compound  symmetry  system  functional  result
Ag₃PTe₄(100) surface  Pmn2₁  d_slab = 8.7 Å  PET-OMAD-S (machine-learned potential)  surface formation energy 0.2 J m⁻²
Sn₄PSe₃  I4/mmm  -  DFT (LDA)  near-Fermi-level density of states (DOS, window half-width ≈ 0.2 eV) 0.423 states/eV per atom